cubic Li2CdSn (Fm-3m, No. 225)
functional: r²SCAN
phonon-limited resistivity at 300 K: 26 μΩ cm

cubic LiPdIn2 (Fm-3m, No. 225)
functional: r²SCAN
phonon-limited resistivity at 300 K: 10 μΩ cm

1T-RhTe2 (P-3m1, No. 164)
functional: PBEsol with spin–orbit coupling
phonon-limited resistivity at 300 K: 27 μΩ cm

cubic HfRuPtZn (F-43m, No. 216)
functional: PBEsol with spin–orbit coupling
phonon-limited resistivity at 300 K: 12 μΩ cm